First-principles data

RPBE ΔSCF on r²SCAN+rVV10 geometries predicts that a surface W atom (bonded to 10 W, and to Cl of the adsorbate; level with the adsorbate-free surface's top heavy atom; one of 6 alike) beside the adsorbed product of the step TiCl3* → TiCl2* + Cl* (earlier: TiCl4 dissociates at its bond to Cl) on clean W(110) surface (coverage 0.88 per nm²) (remark: its lab check passed, but had no case like this; the product may have lower forms) has a BE(W 4f7/2) relative to the Fermi edge with single-line experimental calibration of 31.22 eV and a W 4f7/2 chemical shift referenced to the substrate's own W 4f7/2 line of -0.17 eV.

LAK ΔSCF on r²SCAN geometries predicts that a W atom (bonded to 2 O at 2.02 to 2.10 Å and 7 W at 2.67 to 3.20 Å; bonded to the added O; in the electrode's outer plane) at interstitial O (1.3 Å outside the electrode's outer plane) in a stack of amorphous Al2O3 between W(110) electrodes with 6.2 more O per nm² (remark: atoms' shifts narrowly missed their lab check; one small model of the interface; the stack has a lower, rebuilt form) has a W 4f7/2 CEBE (zero at E_F, scale calibrated to one measured line) of 31.57 eV and a W 4f core-electron binding energy (CEBE) minus its mean inside the electrode without the defect of 0.38 eV.